DFT results

We ran r2SCAN on substitutional Sb on the Cd site (site 1 of 2) in ordered Cd$_{0.5}$Zn$_{0.5}$S$_{0.75}$Se$_{0.25}$ in R3m, rhombohedral (1 in every 8 substituted) (remark: doubtful: the cell's symmetry or starting geometry may have kept it from a lower structure) and found that its average distance from the impurity site to the 4 nearest atoms is 2.712 angstrom.
When a thin film exposing the (100) face of Mg$_4$PdAl (around 10 Å in thickness) is calculated with HSE06, the electron work function is 3.53 eV.
We ran r2SCAN on the NiCu$_2$Al$_2$ (010) surface in Cm, monoclinic (slab thickness = 3.5 Å) and found that its mean nearest-neighbour (NN) spacing is 2.422 angstrom, its vertical distance between the film's topmost and bottommost nuclei is 1.955 angstrom and its minimum nearest-neighbour distance is 2.374 angstrom.
When Cs$_2$PtF$_6$ in P$\bar{3}$m1, trigonal is calculated with PBEsol, the formation energy per atom is -2.18 eV per atom.
We ran vdW-DF3-opt1 on a neutral Ti-on-Ta antisite (next to 5 Si, 4 Ta and 6 Ti) in Ti$_5$Ta$_5$Si$_6$ in Amm2, orthorhombic (cell size N$_{atoms}$ = 32) and found that its density of states within about 0.4 eV of the Fermi energy is 0.745 states/eV per atom.
We ran r²SCAN+D3(BJ)-ATM on a sheet of NbVS5 in P21/m (1 layer) and found that its formation energy per atom is -1.02 eV per atom.
We ran PBEsol on the Ba$_4$Sr$_2$Ca$_3$ (010) surface in C2/m, monoclinic (slab thickness = 4.7 Å) (remark: doubtful) and found that its density of states within about 0.2 eV of the Fermi energy is 2.075 states/eV per atom.
When a neutral O interstitial in PbSiO3 in P2/c (60-atom cell) is calculated with LMBJ, the calculated largest energy gap near the Fermi level is 4.407 eV and the calculated highest occupied to lowest unoccupied eigenvalue gap is 4.407 eV.
When the (100) surface plane of ferruccite (NaBF$_4$) (slab thickness = 10.2 Å) is calculated with r²SCAN+D4, the electron affinity χ is 0.99 eV.
We ran SevenNet-0 (machine-learned potential) on substitutional Al on the Si site (site 1 of 2) in ordered Sn$_{0.25}$Si$_{0.25}$Ge$_{0.5}$ in P$\bar{4}$m2, tetragonal (1 in every 8 substituted) and found that its substitutional energy is -0.14 eV.
When In$_6$GaAs$_2$Sb$_5$ in R3m, rhombohedral is calculated with r2SCAN, the calculated highest occupied to lowest unoccupied eigenvalue gap is 0.000 eV.
We ran LDA on substitutional Mn on the Ni site (site 2 of 5) in Ni$_{12}$Sn$_3$Sb in P4/mmm, tetragonal (doped with 8.33% manganese) and found that its density of states within about 0.4 eV of the Fermi energy is 0.777 states/eV per atom, its spin polarisation of the electronic states near the Fermi level is -2.33 %, its total magnetization of the cell is 2.688 μ_B and its maximum site-projected spin moment is 3.158 μ_B.